Calculated properties

Sn at the Mo(110)/N-terminated wurtzite AlN(000$\bar{1}$) coincidence interface, one solute atom per 0.84 nm², matched at 6:5 surface cells, rotated by 19.5°, AlN strained by 1.4% and -0.6%; r²SCAN (remark: not checked against measurements; an idealized interface, with no sites tried inside the AlN); ΔE$_{seg}$^s, bulk Mo substitutional site → Mo fracture surface (negative if segregation is favored) -2.40 eV